DFT results

crystal  symmetry  case  theory  remark  result
the Si adatom on Si-terminated FeB-type HfSi(100)  -  ideal cut, lowest-energy termination  PBEsol  not checked against measurements; this ideal face wouldn't be stable in equilibrium  effective formation energy E_f,eff at T = 300 °C, referenced to the stoichiometric bulk -0.28 eV
the Ni vacancy on Al/Ni-terminated CsCl-type NiAl(110)  -  ideal cut  r2SCAN  not checked against measurements  effective formation energy E_f,eff at T = 300 °C, referenced to the stoichiometric bulk 0.73 eV
La_ad on Si-terminated LaSi₂(112) (ThSi₂ prototype)  -  most stable termination, unreconstructed  RPBE  not checked against measurements; uses lower magnetic states in which it wasn't relaxed; this ideal face wouldn't be stable in equilibrium  effective formation energy E_f,eff at T = 300 °C, referenced to the stoichiometric bulk 2.82 eV
Zr3Al  Pm-3m  Zr-Al divacancy  r2SCAN  this method missed its lab check on diffusion in compounds  effective defect formation energy in the stoichiometric compound at 300 °C 4.35 eV
PtAl₂  Fm-3m  V_PtV_Al  r2SCAN  this method missed its lab check on diffusion in compounds  effective defect formation energy in the stoichiometric compound at 300 °C 3.49 eV
vacancy left by removing one Si atom from the Si/Y-terminated (001) surface of CrB-type YSi  -  ideal bulk-truncated surface  PBEsol  not checked against measurements; this ideal face wouldn't be stable in equilibrium  effective formation energy E_f,eff at T = 300 °C, referenced to the stoichiometric bulk 0.96 eV
AuAl  P2₁/m  Al_Au–V_Au defect complex, β = 92°  PBEsol  the same calculation in r2SCAN missed its lab check on diffusion in compounds  effective defect formation energy in the stoichiometric compound at 300 °C 1.72 eV
ZrAl  Cmcm  Al self-interstitial (Alᵢ)  PBEsol  not checked against measurements  effective defect formation energy in the stoichiometric compound at 300 °C 2.51 eV
Ni₂Al₃  P-3m1  V_NiV_Al  RPBE  the same calculation in r2SCAN missed its lab check on diffusion in compounds  effective defect formation energy in the stoichiometric compound at 300 °C 2.77 eV
Pd atom adsorbed on the Pd termination of Fe₂P-type Pd₂Si(11-20)  -  most stable termination, unreconstructed  PBEsol  not checked against measurements; this ideal face wouldn't be stable in equilibrium; the crystal distorts easily, so it may depend on the cell  effective formation energy E_f,eff at T = 300 °C, referenced to the stoichiometric bulk 0.04 eV
Al3Zr  Pm-3m  Zr on Al's site paired with one Al vacancy  PBEsol  the same calculation in r2SCAN missed its lab check on diffusion in compounds  effective defect formation energy in the stoichiometric compound at 300 °C 1.62 eV
the Si adatom on Ca-terminated CrB-type CaSi(110)  -  ideal cut, lowest-energy termination  RPBE  not checked against measurements; its lowest form is Si vacancy plus 2 × Si adatom; uses lower magnetic states in which it wasn't relaxed; this ideal face wouldn't be stable in equilibrium  effective formation energy E_f,eff at T = 300 °C, referenced to the stoichiometric bulk -0.12 eV
Ni₃Si  Pm-3m  Si self-interstitial (Siᵢ)  r2SCAN  not checked against measurements; its lowest form is Si on Ni's site plus Ni interstitial; uses lower magnetic states in which it wasn't relaxed  effective defect formation energy in the stoichiometric compound at 300 °C 4.12 eV; pairing energy for Si on Ni's site and Ni interstitial (positive = bound) 0.47 eV
vacancy left by removing one Al atom from the Al/Rh-terminated (110) surface of CsCl-type RhAl  -  ideal bulk-truncated surface  RPBE  not checked against measurements  effective formation energy E_f,eff at T = 300 °C, referenced to the stoichiometric bulk 1.59 eV
Cu₂Al₃  P-3m1  V_CuV_Al  RPBE  the same calculation in r2SCAN missed its lab check on diffusion in compounds; its lowest form is 2 × Cu vacancy plus Cu on Al's site  effective defect formation energy in the stoichiometric compound at 300 °C 0.27 eV
CuAl  C2/m  Cu vacancy, cell with β = 125°  PBEsol  the same calculation in r2SCAN missed its lab check on diffusion in compounds  effective defect formation energy in the stoichiometric compound at 300 °C 0.38 eV
Al₅Mo  R-3c  Mo_Al–V_Al defect complex  r2SCAN  this method missed its lab check on diffusion in compounds  effective defect formation energy in the stoichiometric compound at 300 °C 3.26 eV
Ta vacancy on Al/Ta-terminated D022 Al3Ta(112)  -  ideal bulk-truncated surface  r2SCAN  not checked against measurements; uses lower magnetic states in which it wasn't relaxed  effective formation energy E_f,eff at T = 300 °C, referenced to the stoichiometric bulk 0.22 eV
Ni vacancy on Ni-terminated δ-Ni2Si(100)  -  most stable termination, unreconstructed  RPBE  not checked against measurements  effective formation energy E_f,eff at T = 300 °C, referenced to the stoichiometric bulk 0.16 eV
lanthanum vacancy on the lanthanum-terminated (331) face of C15-type Al₂La  -  most stable termination, unreconstructed  r2SCAN  not checked against measurements; this ideal face wouldn't be stable in equilibrium  effective formation energy E_f,eff at T = 300 °C, referenced to the stoichiometric bulk 1.01 eV
the Mo vacancy on Si-terminated A15 Mo3Si(210)  -  ideal cut, lowest-energy termination  PBEsol  not checked against measurements; this ideal face wouldn't be stable in equilibrium  effective formation energy E_f,eff at T = 300 °C, referenced to the stoichiometric bulk -0.24 eV
ScSi  Cmcm  Sc self-interstitial (Scᵢ)  PBEsol  not checked against measurements  effective defect formation energy in the stoichiometric compound at 300 °C 5.45 eV
titanium adatom on the silicon-terminated (111) face of C54-type TiSi₂  -  top atoms shifted to the lowest form found in the cut's own cell, with a the shortest axis and c the longest  r2SCAN  not checked against measurements  effective formation energy E_f,eff at T = 300 °C, referenced to the stoichiometric bulk 0.71 eV
missing scandium atom on the L12 Al₃Sc(100) surface terminated by a mixed aluminum–scandium layer  -  most stable termination, unreconstructed  PBEsol  not checked against measurements  effective formation energy E_f,eff at T = 300 °C, referenced to the stoichiometric bulk 0.56 eV
Os₂Al₃  I4/mmm  vacant Os site (Va_Os)  r2SCAN  this method missed its lab check on diffusion in compounds; uses lower magnetic states in which it wasn't relaxed  effective defect formation energy in the stoichiometric compound at 300 °C 1.86 eV
Al vacancy on Zr-terminated P6/mmm Zr4Al3(10-10)  -  most stable termination, unreconstructed  PBEsol  not checked against measurements; its lowest form is Zr vacancy plus Zr on Al's site  effective formation energy E_f,eff at T = 300 °C, referenced to the stoichiometric bulk 0.83 eV
Ti adatom on the Si/Ti-terminated (101) surface of FeB-type TiSi  -  most stable termination, unreconstructed  PBEsol  not checked against measurements; uses lower magnetic states in which it wasn't relaxed  effective formation energy E_f,eff at T = 300 °C, referenced to the stoichiometric bulk 0.62 eV
Al3Hf  I4/mmm  Hf vacancy, D022 structure  r2SCAN  this method missed its lab check on diffusion in compounds  effective defect formation energy in the stoichiometric compound at 300 °C 2.19 eV
Ta₂Si  I4/mcm  V_TaV_Si  PBEsol  the same calculation in r2SCAN missed its lab check on diffusion in compounds  effective defect formation energy in the stoichiometric compound at 300 °C 5.21 eV
Al_ad on Sc-terminated ScAl(111) (CsCl prototype)  -  most stable termination, unreconstructed  PBEsol  not checked against measurements; this ideal face wouldn't be stable in equilibrium  effective formation energy E_f,eff at T = 300 °C, referenced to the stoichiometric bulk -0.15 eV
W adatom on Si-terminated W5Si3-type W5Si3(100)  -  most stable termination, unreconstructed  PBEsol  not checked against measurements  effective formation energy E_f,eff at T = 300 °C, referenced to the stoichiometric bulk 0.80 eV
the Si adatom on Si-terminated MnP-type NiSi(101)  -  top atoms shifted to the lowest form found in the cut's own cell  r2SCAN  not checked against measurements; this form of the face wouldn't be stable in equilibrium  effective formation energy E_f,eff at T = 300 °C, referenced to the stoichiometric bulk -0.23 eV